Computed values

Task: estimate the PBEsol result for ordered Sn₀.₅Ge₀.₅O₂ [#109] (remark: without LO-TO splitting).
Answer: highest phonon wavenumber at q = 0 (without LO–TO splitting) 797 cm⁻¹

Q: What does rev-vdW-DF2 give for ordered CaGeTe₀.₅Se₁.₅ [#6]?
A: The directionally averaged hole effective mass (harmonic mean) is 0.459 m_0 and the energy of mixing ΔE_mix (reference states: CaGeTe₂ and CaGeSe₂, both in space group R3̄m) is 16.61 meV/atom.

Q: What does PET-OMat-S+D3(BJ) (machine-learned potential) give for Ag₂CaSiTe₄ [#121] (remark: doubtful: it relaxed to a cell whose proportions differ from the given one's by over 8%)?
A: The atomic volume is 31.6 Å³ per atom.

Task: estimate the PET-OMat-S (machine-learned potential) result for Sr₂Al₃Ge (strontium aluminum germanide) [#25].
Answer: lowest zone-centre optic mode frequency (negative when imaginary) 80.52 cm⁻¹

Q: What does RPA@r2SCAN give for Ti3AlC [Pm-3m]?
A: The formation energy from the elements is -0.62 eV per atom.

Measurements on In0.5Ga0.5Sb (alloy, F-43m) find a band gap of 0.43 eV and a hole mass of 0.28 m_e (polycrystal, 1.8e+19 carriers per cm³, 300 K, p-type, infrared reflectivity).
Task: estimate the HSE06 result for ordered In₀.₅Ga₀.₅Sb [#8].
Answer: calculated direct band gap 0.323 eV and directionally averaged hole effective mass (harmonic mean) 0.064 m_0

Q: What does rSCAN give for HfRu2P2 [I4/mmm]?
A: The density of electronic states g(E) within roughly 0.2 eV on either side of the Fermi level is 0.334 states/eV per atom.

Q: What does r2SCAN-L give for D022 Ni₃V (+1.6% uniaxial strain parallel to [001])?
A: The calculated E_gap is 0.00 eV.

Task: estimate the PET-OMat-S (machine-learned potential) result for Sc₂TeSeH₂ [#187].
Answer: Hill shear modulus 57.57 GPa, Hill-averaged Young's modulus 138.1 GPa, C11 153.1 GPa, C12 37.93 GPa, C13 38.56 GPa and C33 153.2 GPa

Experiment gives Cu3Si (phase not stated) a formation enthalpy of -13.6 kJ/mol.
Q: What does r2SCAN+SOC give for Cu₃Si (copper silicide) [#194]?
A: The formation energy from the elements is -0.05 eV per atom.

Task: estimate the r2SCAN result for intermetallic AgPtCu [#129].
Answer: atomic volume 14.6 Å³ per atom

Q: What does HSE12 give for MgMnPt2 [Pmmm] (at 1.5 GPa)?
A: The atomic volume is 15.3 Å³ per atom.